DFT results

According to PBEsol, Ba<sub>6</sub>O<sub>15</sub>Pt<sub>5</sub> in R32 has a formation energy per atom of -1.68 eV/atom. At the r2SCAN level, HfS<sub>4</sub>Se<sub>6</sub>Sn<sub>4</sub> in P3m1 (remark: doubtful: it includes the strain energy of another functional's geometry) shows a formation energy per atom of -0.68 eV/atom. According to r2SCAN, Cr6InSi in Pm-3 has a formation energy per atom of 0.25 eV/atom. At the PET-OMat-S (machine-learned potential) level, CSi<sub>7</sub>Sn<sub>2</sub> in R3m shows a formation energy per atom of 0.23 eV/atom. At the mBEEF level, CGe<sub>2</sub>Sn in P3m1 (remark: doubtful: it includes the strain energy of another functional's geometry) shows a formation energy per atom of 1.13 eV/atom. At the LDA level, Al<sub>4</sub>GaPSb<sub>4</sub> in R3m (remark: doubtful: it includes the strain energy of another functional's geometry) shows a formation energy per atom of -0.19 eV/atom. According to r²SCAN+rVV10, MoNbTe<sub>6</sub>W in Cm has a formation energy per atom of -0.30 eV/atom. At the PBEsol level, CoO<sub>6</sub>Sr<sub>2</sub>U in Fm-3m shows a formation energy per atom of -2.62 eV/atom.